First-principles data

With PBE0-D3(BJ), we obtain for the gas-phase reaction AlF3(SMe2) → AlF3 + Me2S a d(Al-S) to the leaving ligand in the reactant of 2.385 Å, an overall Wiberg-Mayer bond order between the leaving ligand and the rest of the complex of 0.50, a relaxed force constant (1/compliance constant) of the scissile bond of 99 N/m, a QTAIM charge of the leaving ligand in the reactant of 0.08 e and a vertical bond dissociation energy, electronic energy only of 167 kJ/mol.